## CaCuScTe3 (Cmcm)
r2SCAN+rVV10 results
V/N: 26.2 Å3/atom

## AuO2PdRb5 (P4/mmm)
r2SCAN+rVV10 results
V/N: 31.7 Å3/atom